1. gas-phase SeCl(SH) fragmentation yielding SeCl and SH: PBE0-D3(BJ)//ωB97X-D3(BJ) (remark: not checked against measurements) bond dissociation energy at 0 K 2.44 eV
2. unimolecular decomposition of BF2(OH2)(g) to BF(OH2)(g) and F(g): ωB97M-V//ωB97X-D3(BJ) (remark: not checked against measurements; a ligand is only loosely held, with no true bond) bond dissociation energy at 0 K 4.90 eV